First-principles data

When Be migration by the vacancy mechanism in Ni2Al3 (P-3m1) (on Ni's site, paired with a vacancy of Ni) is calculated with optB86b-vdW on r²SCAN geometries (remark: not checked against measurements), the solute-vacancy binding energy (positive if they attract) is 0.04 eV.